Calculated properties

An ordered monolayer of the carboxylic acid C5H10O2 (R-COOH → RCOO* + ½ H2, R = butyl) on tetragonal W2N of β-Mo2N type, bare (001) surface (5.46 molecules per nm², 1 per cell) was studied in rev-vdW-DF2 (remark: this kind of calculation missed its lab check; such tilts were far too large), where its tail-group tilt (from surface normal) equals 28 °. Within r²SCAN, Ir(Al) in cubic AuAl2 (gold dialuminide) (Fm-3m) is found to have a q_Bader(Ir) of -0.87 e, a local magnetic moment on Ir of 0 μB, a relaxation volume ΔV_rel of -0.7 Å3, a minimum Ir-Au distance of 2.71 Å and a minimum Ir-Al distance of 2.89 Å. the reaction COH* → OH* + C* on Al/Cu-terminated η2-CuAl(001) (axes b < c < a) was studied in harmonic transition-state theory on optB88-vdW//rev-vdW-DF2 (remark: the same calculation in rev-vdW-DF2 missed its lab check on barriers), where its log10(k_f/s⁻¹) at 200 °C equals 12.7, its log10(k_f/s⁻¹) at 300 °C equals 12.8, its log10(k_f/s⁻¹) at 400 °C equals 12.9 and its log10(k_rev/s⁻¹) at 300 °C, per site at unit coverages equals -2.5. an extra Ir atom in amorphous Y2O3 (charge 0, mean over cells) was studied in r²SCAN (remark: a learned potential made the glass), where its atoms-in-molecules charge of Ir in the pre-migration state equals -0.23 e, its total magnetization at the starting point of the migration path equals 1 μB, its first-neighbor distance of Ir at the starting point of the migration path equals 1.94 Å and its network deformation energy of the glass in the initial configuration of the diffusion hop equals 1.33 eV. Within rev-vdW-DF2 on r2SCAN+rVV10 geometries, single Cs atom on freestanding 1T-HfS2 monolayer with two S vacancies at nearest sites on opposite faces (remark: the same calculation in r2SCAN+rVV10 missed its lab check) is found to have a binding energy at the most stable site, relative to the free atom (positive = bound) of 2.66 eV, a transition-state energy for penetration relative to the free atom of 0.80 eV, a ΔE at the most stable site, relative to an adatom on the defect-free sheet of 0.19 eV and an E_TS for penetration vs. adatom on the pristine sheet of 3.64 eV. gaseous MoS3 (name: molybdenum trisulfide) was studied in G0W0@ωB97X-D3(BJ)//ωB97X-D3(BJ) (remark: not checked against measurements), where its vertical ionization energy from occupied level 1 (counted from the HOMO, degenerate levels as one) equals 8.9 eV, its vertical ionization energy from occupied level 2 (counted from the HOMO, degenerate levels as one) equals 9.8 eV, its vertical ionization energy from occupied level 3 (counted from the HOMO, degenerate levels as one) equals 10.7 eV, its vertical ionization energy from occupied level 4 (counted from the HOMO, degenerate levels as one) equals 11.6 eV, its vertical ionization energy from occupied level 5 (counted from the HOMO, degenerate levels as one) equals 11.8 eV and its vertical ionization energy from occupied level 6 (counted from the HOMO, degenerate levels as one) equals 12.2 eV. a shorted capacitor of wurtzite Al0.75Y0.25N (0001) between N-ended ZrN(111) electrodes (8 cation planes thick, ordered alloy with zigzag chains of the rarer cation, rock-salt ZrN strained to fit the film, single domain) was studied in r2SCAN+rVV10 (remark: this method missed its lab check; an electrode reconstructed; an interface reacted; includes any change in the interface's bonding), where its Δφ_Bn on switching P from pointing toward the electrode to pointing away from it equals 0.85 eV and its effective screening length of the electrodes equals 0.034 Å. A regular Si-Si bond with added 2 H (charge 0; 1.2 Å into the amorphous SiO2 from the interface; nearest its centre are Si at 1.2 Å, H at 1.3 Å and O at 1.5 Å) in a stack of (001)Si/SiO2 structure was studied in PBEsol on HSE06 geometries (remark: atoms' shifts narrowly missed their lab check; one small model of the interface), where its defect-induced initial-state Si 2p core-level shift for one atom 3.2 Å from the defect center equals 0.03 eV, its defect-induced initial-state O 1s core-level shift for one atom 3.2 Å from the defect center equals -0.01 eV, its defect-induced initial-state Si 2p core-level shift for one atom 3.5 Å from the defect center equals -0.03 eV, its defect-induced initial-state O 1s core-level shift for one atom 3.5 Å from the defect center equals -0.15 eV, its defect-induced initial-state Si 2p core-level shift for one atom 3.7 Å from the defect center equals 0.08 eV and its defect-induced initial-state O 1s core-level shift for one atom 3.7 Å from the defect center equals 0.11 eV. Within PBEsol on HSE06 geometries, the Si(As)-Ga(As) associate in GaAs (gallium monoarsenide) (charge 0, spin 1/2, about C1 symmetry, nucleus: Ga with 1 Ga at 2.39 Å and 3 As at 2.43 to 2.49 Å, 2.39 Å from the atom with the most spin) (remark: sensitive to the k-mesh; rough, as it's sensitive to the k-mesh; the isotropic part lacks core polarization) is found to have an isotropic hf interaction constant a of ⁶⁹Ga of -37.7 MHz and a dipolar hyperfine coupling T(⁶⁹Ga) (A∥ = A_iso + 2T) of -0.56 MHz. a single Zn adatom on Ru(10-10) was studied in transition-state theory on RPBE with PBEsol's prefactor (remark: the same calculation in r2SCAN+rVV10 missed its lab check on barriers; the program warned about an electronic state; the slab's magnetism may be an artefact), where its adatom hop rate per path along the easy diffusion direction at 25 °C equals 5.1e+08 s⁻¹, its adatom hop rate per path along the easy diffusion direction at 100 °C equals 3.1e+09 s⁻¹, its adatom hop rate per path along the easy diffusion direction at 250 °C equals 2.5e+10 s⁻¹ and its adatom hop rate per path along the easy diffusion direction at 400 °C equals 7.7e+10 s⁻¹. Within r2SCAN+rVV10, Hf0.5Zr0.5O2:(Sc,Cl) in the polar Pca2₁ phase, 6.25% cation-site Sc and 3.12% anion-site Cl (stress-free, one quasi-random Hf15Zr15Sc2O62Cl2 cell, uniform polarization reversal with oxygen crossing the cation planes, through Pbcm) is found to have a saddle-point volume per cation site of 33.36 Å3 and a computed band-gap energy (at the transition state) of 4.40 eV. Within RPBE, an isolated Rh adatom at a close-packed step edge of Pt(100) (remark: functionals disagree on its spin) is found to have an adatom energy at the step bottom relative to the terrace of -0.116 eV.